Computed values

| compound | symmetry | case | method | remark | ΔEf [eV] |
|---|---|---|---|---|---|
| tetragonal CCeMo2Si2 | P4/mmm | neutral Ce vacancy defect, relative to the pure elements, supercell of 24 atoms | PET-OMat-S (machine-learned potential) | - | 4.4 |
| rhombohedral BiF6Mo | R-3 | neutral Mo-on-Bi antisite defect, relative to the pure elements, supercell of 32 atoms | MS-B86bl | doubtful: it includes the strain energy of another functional's geometry | 0.3 |
| Sc3Pd2Zn3 | P-62m | neutral Pd interstitial, 24-atom cell, from the pure elements | PET-OMat-S (machine-learned potential) | - | -1.5 |
| orthorhombic Mo4TaW3 | Pmmm | neutral W vacancy defect (site 1 of 2), relative to the pure elements, supercell of 32 atoms | DFT-PBEsol | - | 3.8 |
| hexagonal MoN6Nb2Zr3 | P-6m2 | neutral N vacancy defect (site 2 of 3), relative to the pure elements, supercell of 48 atoms | SG4 | doubtful: it includes the strain energy of another functional's geometry | 3.2 |
| orthorhombic Ge3Sn | Cmcm | neutral Sn vacancy defect, Ge-rich limit, 32-atom supercell | DFT-HSE06 | doubtful: it includes the strain energy of another functional's geometry | 3.1 |
| hexagonal CuNi | P6_3/mmc | neutral Cu-on-Ni antisite defect, Cu-rich limit, 36-atom supercell | SevenNet-l3i5 (machine-learned potential) | - | 0.1 |
| tetragonal SbYZr | I4/mmm | neutral Y vacancy defect, relative to the pure elements, supercell of 30 atoms | DFT-PBEsol | - | 2.9 |
| trigonal Se10Sn2TaTi2 | P3m1 | neutral Ti vacancy defect (site 1 of 2), relative to the pure elements, supercell of 45 atoms | r2SCAN+D3(BJ) | - | 5.3 |
| Ga3AlP2As2 | Amm2 | neutral P vacancy (next to 4 Ga), 32-atom cell, from the pure elements | DFT-PBEsol | - | 3.3 |
| tetragonal Al2Cu4ScTi | P4/mmm | neutral Cu vacancy defect, relative to the pure elements, supercell of 32 atoms | DFT-r2SCAN | - | 0.9 |
| hexagonal C2CuGaHf4 | P-6m2 | neutral Hf vacancy defect (site 1 of 2), relative to the pure elements, supercell of 32 atoms | mBEEF | doubtful: it includes the strain energy of another functional's geometry | 5.3 |
| rhombohedral Al2Mo3Ti3 | R32 | neutral Ti-on-Al antisite defect, relative to the pure elements, supercell of 32 atoms | DFT-r2SCAN | - | 0.9 |
| Ag8SeTe3 | P1 | neutral Ag vacancy (next to 3 Ag, 1 Se and 3 Te), 24-atom cell, from the pure elements | DFT-r2SCAN | - | 0.5 |
| LaAu6 | C2/c | neutral La vacancy, 28-atom cell, Au-rich | DFT-HSE06 | doubtful: it includes the strain energy of another functional's geometry | 1.1 |
| trigonal Mo2S3Se5Ta2 | P3m1 | neutral S-on-Se antisite defect (site 1 of 5), relative to the pure elements, supercell of 48 atoms | PET-MAD-S 1.6 (machine-learned potential) | doubtful: it includes the strain energy of another functional's geometry | -0.4 |
| CsPd2F5 | C2/m | neutral F interstitial, 32-atom cell, from the pure elements | DFT-r2SCAN | doubtful: the cells may differ in a second way, such as a distortion that only some of them made, so their differences needn't come from the stated change | -1.4 |
| rhombohedral BiSbSc2 | R-3m | neutral Bi-on-Sb antisite defect, relative to the pure elements, supercell of 28 atoms | BEEF-vdW | doubtful: it includes the strain energy of another functional's geometry | 0.6 |
| rhombohedral Ge3Si4 | R-3m | neutral Ge self-interstitial, Si-rich limit, 42-atom supercell | SOGGA11 | doubtful: it includes the strain energy of another functional's geometry | 3.2 |
| rhombohedral Cd7STe6 | R3m | neutral Cd vacancy defect (site 5 of 7), relative to the pure elements, supercell of 42 atoms | TM | doubtful: it includes the strain energy of another functional's geometry | 2.7 |
| BeH2 | I-42d | neutral H vacancy, 48-atom cell, Be-rich | DFT-PBEsol | - | 1.7 |
| monoclinic PtRh4Ru5 | Pm | neutral Ru-on-Rh antisite defect (next to 2 Pt, 6 Rh and 4 Ru), relative to the pure elements, supercell of 40 atoms | DFT-PBEsol | - | 0.0 |
| trigonal Hf3S4Te2 | P-3m1 | neutral Te-on-Hf antisite defect (3-fold site), relative to the pure elements, supercell of 36 atoms | N12 | doubtful: it includes the strain energy of another functional's geometry | 3.9 |
| Ag5Al3 | Cm | neutral H interstitial, 32-atom cell, Ag-rich | vdW-DF | doubtful: it includes the strain energy of another functional's geometry | 1.3 |